First-principles data

1. Cu (Fm-3m), (110) surface, 7.6 Å film: PBEsol+D3(BJ) E_vac − E_F 4.56 eV; vs measured: work function 4.7 eV (fcc, (110) face)
2. CoFe (#187), (11-20) surface, 5.0 Å slab: PBE (remark: not the ground state) E_vac − E_F 4.19 eV